{"compound": "the aqueous cleavage of the Si-C bond of SiF-CH2 at a corner of the cage Si4(CH2)6, whose other corners bear H (a cluster model of SiC) by water", "system": "3 further explicit waters, in pure water, associative path", "method": "ωB97M-V/SMD//B3LYP-D4", "remark": "this method missed its lab check", "gas-phase electronic component of the free-energy barrier at 25 °C [kJ/mol]": 230.6, "implicit solvation contribution to the free energy barrier at 25 °C [kJ/mol]": -73.6, "zero-point vibrational energy (ZPVE) contribution to the Gibbs energy of activation at 25 °C [kJ/mol]": -6.7, "thermal enthalpy component of the free energy barrier at 25 °C [kJ/mol]": 2.9, "entropy term (-TΔS) of the free energy barrier at 25 °C [kJ/mol]": 37.0}
{"compound": "Si–C bond hydrolysis of the low-k SiCOH model cluster Si(OSiH3)2(OH)-CH3 in liquid water", "system": "associative pathway in pure water, 3 extra explicit H2O", "method": "ωB97M-V/SMD//B3LYP-D4", "remark": "this method missed its lab check", "gas-phase electronic component of the free-energy barrier at 25 °C [kJ/mol]": 140.6, "implicit solvation contribution to the free energy barrier at 25 °C [kJ/mol]": 6.5, "zero-point vibrational energy (ZPVE) contribution to the Gibbs energy of activation at 25 °C [kJ/mol]": 4.5, "thermal enthalpy component of the free energy barrier at 25 °C [kJ/mol]": -6.4, "entropy term (-TΔS) of the free energy barrier at 25 °C [kJ/mol]": 60.7}
{"compound": "aqueous cleavage of the Si-O bond of Si(OSiH3)2(CH3)-OSiH3 (a cluster model of a low-k organosilicate) by water (helped by NH4⁺)", "system": "associative attack at 1 molar etchant, with 3 more water molecules included explicitly", "method": "ωB97M-V/SMD//B3LYP-D4", "remark": "this method missed its lab check", "gas-phase electronic component of the free-energy barrier at 25 °C [kJ/mol]": 73.5, "implicit solvation contribution to the free energy barrier at 25 °C [kJ/mol]": -30.5, "zero-point vibrational energy (ZPVE) contribution to the Gibbs energy of activation at 25 °C [kJ/mol]": 7.8, "thermal enthalpy component of the free energy barrier at 25 °C [kJ/mol]": -9.5, "entropy term (-TΔS) of the free energy barrier at 25 °C [kJ/mol]": 78.6}
{"compound": "Si(NH2)2F-NHSiH3 + HF reaction in water (Si–N bond breaking, silicon nitride cluster model)", "system": "associative attack at 1 molar etchant, with 4 more water molecules included explicitly", "method": "ωB97M-V/SMD//B3LYP-D4", "remark": "this method missed its lab check; probably overstates the barrier, as another protonated group would leave first; ωB97M-V's Si-N barriers are far below those from measured etch rates", "gas-phase electronic component of the free-energy barrier at 25 °C [kJ/mol]": 84.1, "implicit solvation contribution to the free energy barrier at 25 °C [kJ/mol]": -25.0, "zero-point vibrational energy (ZPVE) contribution to the Gibbs energy of activation at 25 °C [kJ/mol]": -8.4, "thermal enthalpy component of the free energy barrier at 25 °C [kJ/mol]": -5.3, "entropy term (-TΔS) of the free energy barrier at 25 °C [kJ/mol]": 10.7}
{"compound": "Si(NHSiH3)2(OH)-NHSiH3 + H2SO4 reaction in water (Si–N bond breaking, silicon nitride cluster model)", "system": "reactants plus 3 explicit H2O, preformed etchant complex conc. 1 M, associative mechanism", "method": "ωB97M-V/SMD//B3LYP-D4", "remark": "this method missed its lab check; ωB97M-V's Si-N barriers are far below those from measured etch rates", "gas-phase electronic component of the free-energy barrier at 25 °C [kJ/mol]": -126.2, "implicit solvation contribution to the free energy barrier at 25 °C [kJ/mol]": 67.2, "zero-point vibrational energy (ZPVE) contribution to the Gibbs energy of activation at 25 °C [kJ/mol]": 16.2, "thermal enthalpy component of the free energy barrier at 25 °C [kJ/mol]": -1.9, "entropy term (-TΔS) of the free energy barrier at 25 °C [kJ/mol]": 63.6}
{"compound": "aqueous Hf(OH)3-OHf(OH)3 + HBr reaction (Hf–O cleavage, HfO2 cluster model)", "system": "pathway with the new ligand coordinating to the metal first, 3 additional explicit waters, preformed etchant complex at 1 mol/L", "method": "ωB97M-V/SMD//B3LYP-D4", "remark": "this method missed its lab check; the metal has fewer neighbors than in many solids, so may react far more easily than its film; the metal may hold too few waters; ωB97M-V's barriers on metals are below measured ones; forms with a further bridge, which can be much lower, were left out", "gas-phase electronic component of the free-energy barrier at 25 °C [kJ/mol]": 79.5, "implicit solvation contribution to the free energy barrier at 25 °C [kJ/mol]": -19.3, "zero-point vibrational energy (ZPVE) contribution to the Gibbs energy of activation at 25 °C [kJ/mol]": -2.7, "thermal enthalpy component of the free energy barrier at 25 °C [kJ/mol]": -2.2, "entropy term (-TΔS) of the free energy barrier at 25 °C [kJ/mol]": 3.5}
{"compound": "Ge-H bond scission by HF in Ge(GeH3)2(OH)-H (a Ge model cluster) in water", "system": "direct mechanism with no adduct intermediate, 3 additional explicit waters, etchant concentration 1 mol/L", "method": "ωB97M-V/SMD//B3LYP-D4", "remark": "this method missed its lab check; ωB97M-V's barriers for Ge and SiGe are far above those from measured etch rates", "gas-phase electronic component of the free-energy barrier at 25 °C [kJ/mol]": 68.6, "implicit solvation contribution to the free energy barrier at 25 °C [kJ/mol]": 8.2, "zero-point vibrational energy (ZPVE) contribution to the Gibbs energy of activation at 25 °C [kJ/mol]": -3.1, "thermal enthalpy component of the free energy barrier at 25 °C [kJ/mol]": -0.5, "entropy term (-TΔS) of the free energy barrier at 25 °C [kJ/mol]": 52.8}
{"compound": "the aqueous cleavage of the Si-O bond of Si(OH)3-OB(OH)3⁻ (a cluster model of borosilicate glass) by acid hydrolysis with H3O⁺", "system": "3 further explicit waters, etchant at 1 mol/L, associative path", "method": "ωB97M-V/SMD//B3LYP-D4", "remark": "this method missed its lab check", "gas-phase electronic component of the free-energy barrier at 25 °C [kJ/mol]": 56.3, "implicit solvation contribution to the free energy barrier at 25 °C [kJ/mol]": 5.4, "zero-point vibrational energy (ZPVE) contribution to the Gibbs energy of activation at 25 °C [kJ/mol]": -2.1, "thermal enthalpy component of the free energy barrier at 25 °C [kJ/mol]": -5.1, "entropy term (-TΔS) of the free energy barrier at 25 °C [kJ/mol]": 10.0}
{"compound": "Ge-Ge bond cleavage in GeH(GeH3)(OH)-GeH3 (a cluster model of germanium) by OH⁻ in aqueous solution", "system": "associative attack at 1 molar etchant, with 3 more water molecules included explicitly", "method": "ωB97M-V/SMD//B3LYP-D4", "remark": "this method missed its lab check; ωB97M-V's barriers for Ge and SiGe are far above those from measured etch rates", "gas-phase electronic component of the free-energy barrier at 25 °C [kJ/mol]": -47.0, "implicit solvation contribution to the free energy barrier at 25 °C [kJ/mol]": 76.3, "zero-point vibrational energy (ZPVE) contribution to the Gibbs energy of activation at 25 °C [kJ/mol]": -2.9, "thermal enthalpy component of the free energy barrier at 25 °C [kJ/mol]": -0.7, "entropy term (-TΔS) of the free energy barrier at 25 °C [kJ/mol]": 53.2}
{"compound": "aqueous cleavage of the Si-O bond of Si(CH3)(OH)2-OSiH3 (a cluster model of a low-k organosilicate) by HF with acetic acid", "system": "reactants plus 3 explicit H2O, preformed etchant complex conc. 1 M, associative mechanism", "method": "ωB97M-V/SMD//B3LYP-D4", "remark": "this method missed its lab check", "gas-phase electronic component of the free-energy barrier at 25 °C [kJ/mol]": -9.0, "implicit solvation contribution to the free energy barrier at 25 °C [kJ/mol]": -1.4, "zero-point vibrational energy (ZPVE) contribution to the Gibbs energy of activation at 25 °C [kJ/mol]": 11.1, "thermal enthalpy component of the free energy barrier at 25 °C [kJ/mol]": -3.2, "entropy term (-TΔS) of the free energy barrier at 25 °C [kJ/mol]": 61.5}
{"compound": "Ge-H cleavage in Ge(GeH3)2(OH)-H by F⁻ (Ge cluster model, aqueous)", "system": "direct mechanism with no adduct intermediate, 3 additional explicit waters, etchant concentration 1 mol/L", "method": "ωB97M-V/SMD//B3LYP-D4", "remark": "this method missed its lab check; rough, as its top isn't a saddle; ωB97M-V's barriers for Ge and SiGe are far above those from measured etch rates", "gas-phase electronic component of the free-energy barrier at 25 °C [kJ/mol]": 21.7, "implicit solvation contribution to the free energy barrier at 25 °C [kJ/mol]": 62.0, "zero-point vibrational energy (ZPVE) contribution to the Gibbs energy of activation at 25 °C [kJ/mol]": 0.3, "thermal enthalpy component of the free energy barrier at 25 °C [kJ/mol]": -3.9, "entropy term (-TΔS) of the free energy barrier at 25 °C [kJ/mol]": 65.4}
{"compound": "Ge-H bond cleavage in GeH(SiH3)(OH)-H (SiGe cluster model) by aqueous HF2⁻", "system": "associative attack at 1 molar etchant, with 3 more water molecules included explicitly", "method": "ωB97M-V/SMD//B3LYP-D4", "remark": "this method missed its lab check; ωB97M-V's barriers for Ge and SiGe are far above those from measured etch rates", "gas-phase electronic component of the free-energy barrier at 25 °C [kJ/mol]": 3.0, "implicit solvation contribution to the free energy barrier at 25 °C [kJ/mol]": 54.1, "zero-point vibrational energy (ZPVE) contribution to the Gibbs energy of activation at 25 °C [kJ/mol]": 5.4, "thermal enthalpy component of the free energy barrier at 25 °C [kJ/mol]": -0.2, "entropy term (-TΔS) of the free energy barrier at 25 °C [kJ/mol]": 53.0}
{"compound": "the aqueous cleavage of the Si-C bond of Si(OH)3-C≡CH (a cluster model of a low-k film, as made or after a plasma) by HF", "system": "3 further explicit waters, etchant at 1 mol/L, associative path", "method": "ωB97M-V/SMD//B3LYP-D4", "remark": "this method missed its lab check", "gas-phase electronic component of the free-energy barrier at 25 °C [kJ/mol]": 22.0, "implicit solvation contribution to the free energy barrier at 25 °C [kJ/mol]": -3.8, "zero-point vibrational energy (ZPVE) contribution to the Gibbs energy of activation at 25 °C [kJ/mol]": 10.6, "thermal enthalpy component of the free energy barrier at 25 °C [kJ/mol]": -2.5, "entropy term (-TΔS) of the free energy barrier at 25 °C [kJ/mol]": 54.4}
{"compound": "SiF3-NHSiH3 + HF reaction in water (Si–N bond breaking, silicon nitride cluster model)", "system": "associative attack at 1 molar etchant, with 3 more water molecules included explicitly", "method": "ωB97M-V/SMD//B3LYP-D4", "remark": "this method missed its lab check; ωB97M-V's Si-N barriers are far below those from measured etch rates", "gas-phase electronic component of the free-energy barrier at 25 °C [kJ/mol]": 93.5, "implicit solvation contribution to the free energy barrier at 25 °C [kJ/mol]": -31.9, "zero-point vibrational energy (ZPVE) contribution to the Gibbs energy of activation at 25 °C [kJ/mol]": -11.3, "thermal enthalpy component of the free energy barrier at 25 °C [kJ/mol]": 1.6, "entropy term (-TΔS) of the free energy barrier at 25 °C [kJ/mol]": -6.2}
{"compound": "aqueous-phase Si-C bond scission by acidic hydrolysis (H3O⁺) in the Si(CH2SiH3)F2-CH2SiH3 cluster model of SiC or SiCO", "system": "direct mechanism with no adduct intermediate, 3 additional explicit waters, etchant concentration 1 mol/L", "method": "ωB97M-V/SMD//B3LYP-D4", "remark": "this method missed its lab check; probably too high, as the hydronium must stay beside the bond", "gas-phase electronic component of the free-energy barrier at 25 °C [kJ/mol]": 125.4, "implicit solvation contribution to the free energy barrier at 25 °C [kJ/mol]": 9.0, "zero-point vibrational energy (ZPVE) contribution to the Gibbs energy of activation at 25 °C [kJ/mol]": 4.5, "thermal enthalpy component of the free energy barrier at 25 °C [kJ/mol]": 2.5, "entropy term (-TΔS) of the free energy barrier at 25 °C [kJ/mol]": 50.2}
{"compound": "HCl-induced indium–oxygen bond cleavage in [In(OH)3–OSi(OH)3]⁻ (a molecular model of indium silicate) in aqueous medium", "system": "pathway with the new ligand coordinating to the metal first, 3 additional explicit waters, preformed etchant complex at 1 mol/L", "method": "ωB97M-V/SMD//B3LYP-D4", "remark": "this method missed its lab check; the metal has fewer neighbors than in many solids, so may react far more easily than its film; the metal may hold too few waters; ωB97M-V's barriers on metals are below measured ones; forms with a further bridge, which can be much lower, were left out", "gas-phase electronic component of the free-energy barrier at 25 °C [kJ/mol]": 36.3, "implicit solvation contribution to the free energy barrier at 25 °C [kJ/mol]": 8.5, "zero-point vibrational energy (ZPVE) contribution to the Gibbs energy of activation at 25 °C [kJ/mol]": -10.6, "thermal enthalpy component of the free energy barrier at 25 °C [kJ/mol]": -3.0, "entropy term (-TΔS) of the free energy barrier at 25 °C [kJ/mol]": 4.8}